SiH3Cl* → SiH2Cl* + H* on the Si-terminated tetragonal MoSi2(112) surface with 1.8 C6H6/nm² preadsorbed, 1.65 nm² cell by harmonic transition-state theory on RPBE//rev-vdW-DF2 (remark: DFT didn't follow the whole path; the reactant is unbound in this method, so this means little) → log10 of the forward rate constant in s⁻¹ (200 °C) 7.2, log10 of the forward rate constant in s⁻¹ (300 °C) 7.9, log10 of the forward rate constant in s⁻¹ (400 °C) 8.4
the reaction Ru(CH2CHCHCH2)(PhEt)* → Ru(CH2CHCHCH)(PhEt)* + H* on Ru(10-15) precovered with 11.8 H per nm², 1.69 nm² cell, PhEt: ethylbenzene by harmonic transition-state theory on RPBE//rev-vdW-DF2 (remark: an adsorbate's ring lies on the surface, and has nearly left its metal; the barrier may be too low, as DFT didn't follow the whole path; may be too fast, as any rise to the separated fragments isn't counted) → log10 of the forward rate constant in s⁻¹ (200 °C) 6.5, log10 of the forward rate constant in s⁻¹ (300 °C) 7.6, log10 of the forward rate constant in s⁻¹ (400 °C) 8.4
elementary step Si2Cl6* → SiCl2SiCl3* + Cl* on Mo3Si(110) (Si termination) with CO pre-adsorbed at 3.0 per nm², 1.35 nm² cell by harmonic transition-state theory on optB88-vdW//rev-vdW-DF2 (remark: the same calculation in rev-vdW-DF2 missed its lab check on clean surfaces' barriers; DFT didn't follow the whole path; may be too fast, as any rise to the separated fragments isn't counted) → log10 of the forward rate constant in s⁻¹ (200 °C) 10.2, log10 of the forward rate constant in s⁻¹ (300 °C) 10.4, log10 of the forward rate constant in s⁻¹ (400 °C) 10.6
reaction Ru(acac)2(CO)* → Ru(acac)2* + CO* on Al/Ru-terminated RuAl(110), acac: acetylacetonate by harmonic transition-state theory on r²SCAN+rVV10//rev-vdW-DF2 (remark: the same calculation in rev-vdW-DF2 missed its lab check on barriers; the barrier may be too low, as DFT didn't follow the whole path; the slab's lower magnetic state isn't used) → log10 of the forward rate constant in s⁻¹ (200 °C) 4.3, log10 of the forward rate constant in s⁻¹ (300 °C) 5.9, log10 of the forward rate constant in s⁻¹ (400 °C) 7.0, log10 of the backward rate constant in s⁻¹ (300 °C, per site at unit coverages) 2.9
the reaction cyclo[C(CHCH3)CHCHCHCH]* → cyclo[C(CHCH2)CHCHCHCH]* + H* on Rh(100) by harmonic transition-state theory on r²SCAN+rVV10//rev-vdW-DF2 (remark: the same calculation in rev-vdW-DF2 missed its lab check on barriers) → log10 of the forward rate constant in s⁻¹ (200 °C) 10.1, log10 of the forward rate constant in s⁻¹ (300 °C) 10.6, log10 of the forward rate constant in s⁻¹ (400 °C) 10.9, log10 of the backward rate constant in s⁻¹ (300 °C, per site at unit coverages) 5.9, log10 of the reaction probability per collision from the gas (300 °C) 0.0
elementary step CH2CCH* + * → CHCCH* + H* on Ir(100) by harmonic transition-state theory on optB88-vdW//rev-vdW-DF2 (remark: the same calculation in rev-vdW-DF2 missed its lab check on barriers) → log10 of the forward rate constant in s⁻¹ (200 °C) 0.8, log10 of the forward rate constant in s⁻¹ (300 °C) 3.0, log10 of the forward rate constant in s⁻¹ (400 °C) 4.5, log10 of the backward rate constant in s⁻¹ (300 °C, per site at unit coverages) 5.0
reaction Al(CH3CH(CH2)CH3)2(dmap)* → Al(CH3CH(CH2)CH3)(dmap)* + CH3CH(CH2)CH3* on Al-terminated NiAl(100), dmap: 1-dimethylamino-2-propoxide by harmonic transition-state theory on rev-vdW-DF2 (remark: this method missed its lab check on barriers) → log10 of the forward rate constant in s⁻¹ (200 °C) 7.9, log10 of the forward rate constant in s⁻¹ (300 °C) 8.7, log10 of the forward rate constant in s⁻¹ (400 °C) 9.3, log10 of the backward rate constant in s⁻¹ (300 °C, per site at unit coverages) 2.3, log10 of the reaction probability per collision from the gas (300 °C) 0.0
CH3CH2CH3* → CH3CHCH3* + H*, Al/Cu-terminated θ-CuAl2(101) by harmonic transition-state theory on rev-vdW-DF2 (remark: this method missed its lab check on barriers) → log10 of the forward rate constant in s⁻¹ (200 °C) -2.1, log10 of the forward rate constant in s⁻¹ (300 °C) 0.3, log10 of the forward rate constant in s⁻¹ (400 °C) 2.1, log10 of the backward rate constant in s⁻¹ (300 °C, per site at unit coverages) 2.2, log10 of the reaction probability per collision from the gas (300 °C) -12.4
reaction Si2Cl6* → 2 SiCl3* on Ni-terminated δ-Ni2Si(100) (axes b < a < c) precovered with 22.9 Ni per nm², 1.05 nm² cell by harmonic transition-state theory on r²SCAN+rVV10//rev-vdW-DF2 (remark: the same calculation in rev-vdW-DF2 missed its lab check on clean surfaces' barriers; may include the slab's own magnetism; the path may rise further; only an estimate, as no saddle converged; may be too fast, as any rise to the separated fragments isn't counted; further bonds break past the saddle) → log10 of the forward rate constant in s⁻¹ (200 °C) 7.9, log10 of the forward rate constant in s⁻¹ (300 °C) 8.7, log10 of the forward rate constant in s⁻¹ (400 °C) 9.2, log10 of the reaction probability per collision from the gas (300 °C) 0.0
CH3CH2CH_ads → CH3CH2C_ads + H_ads on aluminum-terminated Ni2Al3(10-11) by harmonic transition-state theory on rev-vdW-DF2 (remark: this method missed its lab check on barriers) → log10 of the forward rate constant in s⁻¹ (200 °C) 0.5, log10 of the forward rate constant in s⁻¹ (300 °C) 2.7, log10 of the forward rate constant in s⁻¹ (400 °C) 4.3, log10 of the backward rate constant in s⁻¹ (300 °C, per site at unit coverages) -2.1
the reaction Hf(CH3)Cp2* → Hf(CH3)(Cp)* + (Cp)* on Hf/N-terminated HfN(100) by harmonic transition-state theory on RPBE//rev-vdW-DF2 → log10 of the forward rate constant in s⁻¹ (200 °C) 7.1, log10 of the forward rate constant in s⁻¹ (300 °C) 8.3, log10 of the forward rate constant in s⁻¹ (400 °C) 9.1, log10 of the backward rate constant in s⁻¹ (300 °C, per site at unit coverages) -2.0
reaction MoO2(acac)2* → MoO2(acac)* + acac* on Mo(110) precovered with 4.6 H per nm², 1.75 nm² cell, acac: acetylacetonate by harmonic transition-state theory on RPBE//rev-vdW-DF2 (remark: an adsorbed state may be short-lived; the barrier may be too high, as the path starts above the reactants' lowest state; only an estimate, as no saddle converged; may be too fast, as any rise to the separated fragments isn't counted; further bonds break past the saddle) → log10 of the forward rate constant in s⁻¹ (200 °C) 3.9, log10 of the forward rate constant in s⁻¹ (300 °C) 5.5, log10 of the forward rate constant in s⁻¹ (400 °C) 6.7
WO(C2H5)F3* + H* → WOF3* + C2H6* on W(110) by harmonic transition-state theory on r²SCAN+rVV10//rev-vdW-DF2 (remark: the same calculation in rev-vdW-DF2 missed its lab check on barriers) → log10 of the forward rate constant in s⁻¹ (200 °C, per site at unit coverages) -0.7, log10 of the forward rate constant in s⁻¹ (300 °C, per site at unit coverages) 1.8, log10 of the forward rate constant in s⁻¹ (400 °C, per site at unit coverages) 3.6, log10 of the backward rate constant in s⁻¹ (300 °C, per site at unit coverages) 0.9
the reaction Al(N(CH3)2)2(dmap)* → Al(N(CH3)2)2* + dmap* on Al/Cu-terminated η2-CuAl(001) (axes b < c < a), dmap: 1-dimethylamino-2-propoxide by harmonic transition-state theory on optB88-vdW//rev-vdW-DF2 (remark: the same calculation in rev-vdW-DF2 missed its lab check on barriers; the barrier may be too low, as DFT didn't follow the whole path) → log10 of the forward rate constant in s⁻¹ (200 °C) 5.1, log10 of the forward rate constant in s⁻¹ (300 °C) 6.7, log10 of the forward rate constant in s⁻¹ (400 °C) 7.9, log10 of the backward rate constant in s⁻¹ (300 °C, per site at unit coverages) 5.8, log10 of the reaction probability per collision from the gas (300 °C) 0.0
the reaction SiH3N(CH3)2* → SiH2N(CH3)2* + H* on Ni/Si-terminated NiSi(111) precovered with 1.9 (EtCp) per nm², 1.54 nm² cell by harmonic transition-state theory on RPBE//rev-vdW-DF2 (remark: the saddle has no imaginary mode on a rigid slab; the saddle is mainly another motion than the bond's breaking; may be too fast, as any rise to the separated fragments isn't counted; the reactant is unbound in this method, so this means little) → log10 of the forward rate constant in s⁻¹ (200 °C) 10.8, log10 of the forward rate constant in s⁻¹ (300 °C) 11.1, log10 of the forward rate constant in s⁻¹ (400 °C) 11.3
SiH3CH3* → SiH2CH3* + H* on Si/Ti-terminated Ti5Si3(0001) by harmonic transition-state theory on RPBE//rev-vdW-DF2 (remark: the program warned about an electronic state; it probably has a faster way to split) → log10 of the forward rate constant in s⁻¹ (200 °C) 8.2, log10 of the forward rate constant in s⁻¹ (300 °C) 9.1, log10 of the forward rate constant in s⁻¹ (400 °C) 9.7, log10 of the backward rate constant in s⁻¹ (300 °C, per site at unit coverages) 1.5, log10 of the reaction probability per collision from the gas (300 °C) 0.0
reaction Co(tmeda)Cl2* → CoCl2* + tmeda* on Si-terminated CoSi2(111) precovered with 2.7 N(CH3)2 per nm², 1.49 nm² cell, tmeda: tetramethylethylenediamine by harmonic transition-state theory on optB88-vdW//rev-vdW-DF2 (remark: the same calculation in rev-vdW-DF2 missed its lab check on clean surfaces' barriers; a bond is so stretched that an adsorbate may be little more than its pieces; includes a transfer of charge that depends on the cell, and is probably overstated; DFT didn't follow the whole path; may be too fast, as any rise to the separated fragments isn't counted; further bonds break past the saddle) → log10 of the forward rate constant in s⁻¹ (200 °C) 7.4, log10 of the forward rate constant in s⁻¹ (300 °C) 8.7, log10 of the forward rate constant in s⁻¹ (400 °C) 9.7
elementary step SiH2I2* → SiHI2* + H* on NiSi2(111) (Si termination) with CH2CHCH2 pre-adsorbed at 5.2 per nm², 1.15 nm² cell by harmonic transition-state theory on rev-vdW-DF2 (remark: this method missed its lab check on clean surfaces' barriers; the surface itself rearranges; the layer has a lower arrangement that the search missed; the search may have missed a lower arrangement of the layer; the barrier may be too low, as DFT didn't follow the whole path) → log10 of the forward rate constant in s⁻¹ (200 °C) 1.1, log10 of the forward rate constant in s⁻¹ (300 °C) 3.2, log10 of the forward rate constant in s⁻¹ (400 °C) 4.6
reaction (Cp)* → cyclo[CCHCHCHCH]* + H* on Sc/Si-terminated ScSi(010) (axes c < a < b) by harmonic transition-state theory on rev-vdW-DF2 (remark: this method missed its lab check on barriers) → log10 of the forward rate constant in s⁻¹ (200 °C) -2.5, log10 of the forward rate constant in s⁻¹ (300 °C) 0.2, log10 of the forward rate constant in s⁻¹ (400 °C) 2.0, log10 of the backward rate constant in s⁻¹ (300 °C, per site at unit coverages) 3.3
SiH3Cl(ad) → SiH2Cl(ad) + H(ad) on Co/Si-terminated CoSi(100) precovered with CO at 3.4 × 10¹⁴ cm⁻², 1.17 nm² cell by harmonic transition-state theory on rev-vdW-DF2 (remark: this method missed its lab check on clean surfaces' barriers; it may split as it lands) → log10 of the forward rate constant in s⁻¹ (200 °C) 10.4, log10 of the forward rate constant in s⁻¹ (300 °C) 10.9, log10 of the forward rate constant in s⁻¹ (400 °C) 11.3
the reaction SiCl3N(CH3)2* → N(CH3)2* + SiCl3* on Si-terminated ZrSi2(021) (axes c < a < b) by harmonic transition-state theory on r²SCAN+rVV10//rev-vdW-DF2 (remark: the same calculation in rev-vdW-DF2 missed its lab check on barriers; a lower path, on which other bonds change too, may exist; only an estimate, as no saddle converged) → log10 of the forward rate constant in s⁻¹ (200 °C) -3.4, log10 of the forward rate constant in s⁻¹ (300 °C) -0.6, log10 of the forward rate constant in s⁻¹ (400 °C) 1.3, log10 of the backward rate constant in s⁻¹ (300 °C, per site at unit coverages) -12.1, log10 of the reaction probability per collision from the gas (300 °C) -12.5
reaction Al(CH3)* → Al* + CH3* on Al/Co-terminated CoAl(110) precovered with 7.7 Al(CH3) per nm², 0.91 nm² cell by harmonic transition-state theory on RPBE//rev-vdW-DF2 (remark: may include the slab's own magnetism; no saddle, and the path may rise further) → log10 of the forward rate constant in s⁻¹ (200 °C) -8.2, log10 of the forward rate constant in s⁻¹ (300 °C) -4.4, log10 of the forward rate constant in s⁻¹ (400 °C) -1.7, log10 of the backward rate constant in s⁻¹ (300 °C, per site at unit coverages) 13.1
bond cleavage in Si2Cl6* giving SiCl2SiCl3* + Cl* on Si-terminated C54-TiSi2(111) after preadsorption of 5.1 I atoms nm⁻², 1.36 nm² cell by harmonic transition-state theory on r²SCAN+rVV10//rev-vdW-DF2 (remark: the same calculation in rev-vdW-DF2 missed its lab check on clean surfaces' barriers; the layer rearranges into a higher form than its reference, and a lower one may exist; only an estimate, as no saddle converged; may be too fast, as any rise to the separated fragments isn't counted) → log10 of the forward rate constant in s⁻¹ (200 °C) -15.1, log10 of the forward rate constant in s⁻¹ (300 °C) -10.4, log10 of the forward rate constant in s⁻¹ (400 °C) -7.0, log10 of the reaction probability per collision from the gas (300 °C, if the layer doesn't block it) -23.2
reaction Ti(C2H5)CpCl2* → TiCpCl2* + C2H5* on Al-terminated Al3Ti(110) by harmonic transition-state theory on rev-vdW-DF2 (remark: this method missed its lab check on barriers; a bond is so stretched that an adsorbate may be little more than its pieces; no saddle was found on the path) → log10 of the forward rate constant in s⁻¹ (200 °C) 9.3, log10 of the forward rate constant in s⁻¹ (300 °C) 10.2, log10 of the forward rate constant in s⁻¹ (400 °C) 10.8
reaction Si2H6* + Cl* → SiH3SiH2* + HCl* on Si-terminated PtSi(011) (axes b < a < c) precovered with 6.3 Cl per nm², 1.58 nm² cell by harmonic transition-state theory on optB88-vdW//rev-vdW-DF2 (remark: the same calculation in rev-vdW-DF2 missed its lab check on clean surfaces' barriers; the layer rearranges into a higher form than its reference, and a lower one may exist; the barrier may be too high, as the path starts above the reactants' lowest state; the surface itself rearranges) → log10 of the forward rate constant in s⁻¹ (200 °C, per site at unit coverages) -4.9, log10 of the forward rate constant in s⁻¹ (300 °C, per site at unit coverages) -2.0, log10 of the forward rate constant in s⁻¹ (400 °C, per site at unit coverages) 0.0
reaction Zr(CH3O)(CH3)* → Zr(CH3O)* + CH3* on Al-terminated D0₂₃-ZrAl3(110) by harmonic transition-state theory on optB88-vdW//rev-vdW-DF2 (remark: the same calculation in rev-vdW-DF2 missed its lab check on barriers; the saddle has no imaginary mode on a rigid slab) → log10 of the forward rate constant in s⁻¹ (200 °C) 5.3, log10 of the forward rate constant in s⁻¹ (300 °C) 6.7, log10 of the forward rate constant in s⁻¹ (400 °C) 7.6, log10 of the backward rate constant in s⁻¹ (300 °C, per site at unit coverages) 7.9